Calculated properties

| crystal | theory | bulk modulus B0 [GPa] |
|---|---|---|
| orthorhombic TeF₆ | r2SCAN+rVV10 | 14 |